DFT results

Within r2SCAN+D3(BJ), BiAs$_3$S$_6$ in Pmc2$_1$ is found to have an average distance between Bi and its 3 nearest neighbours of 2.692 angstrom.

Within r2SCAN, Bi2InS4Cl in C2/m is found to have an average distance between Bi and its 3 nearest neighbours of 2.684 angstrom.